Q: What does BLYP give for Co substituting for Ir in Ti2IrSi2 (space group P4/mbm) (1 in 8)?
A: The density of states within about 0.4 eV of the Fermi energy is 0.567 states/eV per atom.

Task: estimate the DFT-PBEsol result for tetragonal TaRh4Al5 (space group P4/mmm).
Answer: single-crystal elastic constant C33 274.1 GPa, single-crystal elastic constant C44 126.7 GPa, Voigt-Reuss-Hill Poisson ratio ν_VRH 0.277, polycrystalline longitudinal elastic wave velocity vl 6.213 km/s, shear sound speed (polycrystalline) 3.449 km/s and Debye temperature (elastic) 477.3 K

Task: estimate the TASK result for a Cl atom occupying an O lattice site (next to 2 Al, 1 Fe and 1 Mg) in orthorhombic MgFeAlO4 (space group Imma) (1/16 substitution) (remark: doubtful).
Answer: total spin moment ms of the cell 0.040 μB and largest on-site spin moment 4.168 μB

Task: estimate the DFT-PBEsol result for a neutral Pd vacancy defect in tetragonal SrScPd2Al (space group I-4m2) (25-atom cell, chemical potentials of the pure elements).
Answer: E_form 2.21 eV

Task: estimate the r²SCAN+SOC result for orthorhombic Pb4Sn2S3Se3 (space group Pmm2).
Answer: computed energy of the lowest unoccupied state relative to the highest occupied state 0.000 eV

Q: What does DFT-r2SCAN give for the (110) surface of wolframite-type ScTaO4 (space group P2/c) (11.0 Å film)?
A: The electron affinity χ is 2.93 eV.

Q: What does OFR2 give for a neutral Se vacancy defect in triclinic NiSe2V2O10 (space group P-1) (30-atom cell, chemical potentials of the pure elements) (remark: doubtful: it includes the strain energy of another functional's geometry)?
A: The E_form is 4.16 eV.

Q: What does DFT-r2SCAN give for a Sn atom occupying a Ga lattice site (site 1 of 2) in rhombohedral In2Ga2Al3N7 (space group R3m) (1/6 substitution)?
A: The a is 3.255 Å, the unit-cell edge length c is 56.60 Å, the average distance from the dopant site to its 4 nearest neighbors is 2.090 Å and the volumetric strain based on volume per atom is 2.141 %.